{"formula": "pristine tungsten (100) surface", "case": "one impact of a neutral 15 eV He atom, incident along the normal, on a line that passes 1.86 Å from W at the top and 1.91 Å from W at the top, slab at 0 K, depths below the host's highest atom, negative above it", "xc": "r2SCAN molecular dynamics", "remark": "one trajectory, not a mean", "projectile depth at 0.5 fs [Å]": -2.97, "projectile depth at 2.9 fs [Å]": -2.32, "projectile depth at 5.4 fs [Å]": -1.67, "projectile depth at 7.8 fs [Å]": -1.02, "projectile depth at 10.4 fs [Å]": -0.38, "projectile depth at 13.2 fs [Å]": 0.27}